| crystal | symmetry | case | method | remark | E_f [eV] |
|---|---|---|---|---|---|
| stannite-type Cu2HgSe4Sn | - | neutral V_Se, 32-atom supercell, referenced to the pure elements | LAK | doubtful: it includes the strain energy of another functional's geometry | 1.0 |
| ordered Sn0.5Ge0.5O2 | Cmmm, orthorhombic | neutral Sn_Ge, 24-atom supercell, referenced to the pure elements | PET-OMAD-S+D3(BJ) (machine-learned potential) | - | 0.1 |
| dinickel silicide | Fm-3m, cubic | neutral Si_i, 24-atom cell, Ni-rich growth conditions | r2SCAN | - | 1.1 |
| LaNi2Si | R-3m | neutral La vacancy, 32-atom cell, from the pure elements | r2SCAN | - | 3.5 |